Calculated properties

Within DFT-LDA, In-doped wurtzite Al0.67Sc0.33N with In on 8.33% of cation sites (fully relaxed, one Al28Sc16In4N48 SQS, uniform switching through the layered hexagonal (P6_3/mmc) structure) (remark: the same calculation in r2SCAN+rVV10 missed its lab check; real films switch at far lower fields) is found to have an intrinsic coercive field from the path's steepest slope (forward) of 10.3 MV/cm and an intrinsic coercive field from the path's steepest slope (backward) of 10.7 MV/cm. An O atom (bonded to 2 Ga and 1 Zn at 1.86 to 1.92 Å) in amorphous InGaZnO4 cooled from the melt at 270 K/ps (quenched sample no. 6, free of defects) was studied in LAK on r²SCAN geometries (remark: such values missed their lab check; a learned potential made the glass), where its quadrupole coupling C_Q of ¹⁷O equals 4.15 MHz.